Calculated properties

| Formula | Space group | System | Functional | Remark | Result |
|---|---|---|---|---|---|
| Cu₂HfSeTe₂ | C2/m, No. 12 | magnesium incorporated on the copper sublattice (Mg_Cu), 4i site at (0.05, 0, 0.16), under the growth conditions most favorable for the defect | r²SCAN with HSE06 band edges | - | formation energy at the VBM for charge state +1 0.83 eV; formation energy at the VBM for charge state 0 1.65 eV |
| BaCl2·H2O | Pnma | H vacancy, site 4c at 0.08 0.25 0.66, in the growth that favours it most | r²SCAN with HSE06 band edges | - | formation energy at the VBM for charge state +1 0.55 eV; formation energy at the VBM for charge state 0 1.83 eV; formation energy at the VBM for charge state -1 3.71 eV |
| BaO₇P₂Zn | P-1, No. 2 | barium monovacancy (V_Ba), defect formation energy minimized over growth conditions | r²SCAN with HSE06 band edges | further charges may be stable | formation energy at the VBM for charge state +1 3.95 eV; formation energy at the VBM for charge state 0 4.29 eV; formation energy at the VBM for charge state -1 4.79 eV; formation energy at the VBM for charge state -2 6.80 eV |
| CuEr₃S₇Sn | P6₃, No. 173 | magnesium incorporated on the erbium sublattice (Mg_Er), defect formation energy minimized over growth conditions | r²SCAN with HSE06 band edges | further charges may be stable | formation energy at the VBM for charge state +1 1.60 eV; formation energy at the VBM for charge state 0 1.51 eV; formation energy at the VBM for charge state -1 2.16 eV |
| FePS | P2₁/c, No. 14 | nitrogen incorporated on the sulfur sublattice (N_S), defect formation energy minimized over growth conditions | r²SCAN with HSE06 band edges | - | formation energy at the VBM for charge state +3 1.86 eV; formation energy at the VBM for charge state +2 1.63 eV; formation energy at the VBM for charge state +1 2.11 eV; formation energy at the VBM for charge state 0 2.89 eV; formation energy at the VBM for charge state -1 3.70 eV |
| Bi₁₂O₂₀Sn | I23, No. 197 | bismuth-on-tin antisite defect (Bi_Sn), defect formation energy minimized over growth conditions | r²SCAN with HSE06 band edges | - | formation energy at the VBM for charge state -1 2.04 eV |
| As₃Ga₅Se₃ | Pmm2, No. 25 | selenium monovacancy (V_Se), Wyckoff position 1b at (0, 0.5, 0.76), most favourable chemical potential limit for the defect | r²SCAN+rVV10 with HSE06 band edges | - | formation energy at the VBM for charge state +2 1.31 eV; formation energy at the VBM for charge state +1 1.53 eV; formation energy at the VBM for charge state 0 1.12 eV; formation energy at the VBM for charge state -1 2.24 eV; formation energy at the VBM for charge state -2 3.76 eV |
| Mg₂Se₄Si | Pnma, No. 62 | europium incorporated on the magnesium sublattice (Eu_Mg), Wyckoff position 4c at (0.23, 0.25, 0.49), growth conditions giving the defect its lowest formation energy | r²SCAN with HSE06 band edges | - | formation energy at the VBM for charge state +2 0.49 eV; formation energy at the VBM for charge state +1 -0.14 eV; formation energy at the VBM for charge state 0 0.71 eV; formation energy at the VBM for charge state -1 4.27 eV |
| As₂CsSe₃ | Pnma, No. 62 | antimony incorporated on the selenium sublattice (Sb_Se), Wyckoff position 4c at (0.09, 0.25, 0.59), growth conditions giving the defect its lowest formation energy | r²SCAN+rVV10 with HSE06 band edges | - | formation energy at the VBM for charge state +3 0.80 eV; formation energy at the VBM for charge state +2 0.60 eV; formation energy at the VBM for charge state +1 1.00 eV; formation energy at the VBM for charge state 0 1.79 eV; formation energy at the VBM for charge state -1 2.63 eV |
| Cu₂MgS₄Ti | I-42m, No. 121 | lithium incorporated on the magnesium sublattice (Li_Mg), defect formation energy minimized over growth conditions | r²SCAN with HSE06 band edges | - | formation energy at the VBM for charge state +1 1.44 eV; formation energy at the VBM for charge state 0 0.95 eV; formation energy at the VBM for charge state -1 1.11 eV |
| BSe₃Tl₃ | P2₁/m, No. 11 | selenium self-interstitial (Seᵢ), defect formation energy minimized over growth conditions | r²SCAN+rVV10 with HSE06 band edges | - | formation energy at the VBM for charge state +2 1.17 eV; formation energy at the VBM for charge state +1 0.89 eV; formation energy at the VBM for charge state 0 0.67 eV; formation energy at the VBM for charge state -1 1.90 eV; formation energy at the VBM for charge state -2 2.46 eV |
| O₅SiY₂ | P2₁/c, No. 14 | magnesium incorporated on the yttrium sublattice (Mg_Y), Wyckoff site 4e at 0.03, 0.13, 0.23, growth conditions giving the lowest defect formation energy | r²SCAN with HSE06 band edges | further charges may be stable | formation energy at the VBM for charge state +2 0.63 eV; formation energy at the VBM for charge state +1 1.45 eV; formation energy at the VBM for charge state 0 2.09 eV; formation energy at the VBM for charge state -1 3.33 eV |
| chalcopyrite Sb₂SnZn | - | vanadium incorporated on the tin sublattice, defect formation energy minimized over growth conditions | r²SCAN+rVV10 with HSE06 band edges | further charges may be stable | formation energy at the VBM for charge state -1 1.50 eV; formation energy at the VBM for charge state -2 2.35 eV |
| Ga₂GeN₄Zn | I-42m, No. 121 | aluminum incorporated on the zinc sublattice (Al_Zn), atomic chemical potentials pinned by the products of host decomposition | r²SCAN with HSE06 band edges | - | formation energy at the VBM for charge state +1 -1.69 eV; formation energy at the VBM for charge state 0 1.27 eV |
| Ba₄In₂Se₅Te₂ | P4/mbm, No. 127 | indium monovacancy (V_In), defect formation energy minimized over growth conditions | r²SCAN+rVV10 with HSE06 band edges | - | formation energy at the VBM for charge state +3 0.74 eV; formation energy at the VBM for charge state +2 0.98 eV; formation energy at the VBM for charge state +1 0.98 eV; formation energy at the VBM for charge state 0 2.01 eV; formation energy at the VBM for charge state -1 2.65 eV; formation energy at the VBM for charge state -2 3.93 eV |
| Cu₂In₂S₃Se | C2, No. 5 | chromium incorporated on the copper sublattice (Cr_Cu), defect formation energy minimized over growth conditions | r²SCAN with HSE06 band edges | - | formation energy at the VBM for charge state +2 0.89 eV; formation energy at the VBM for charge state +1 0.57 eV; formation energy at the VBM for charge state 0 1.49 eV |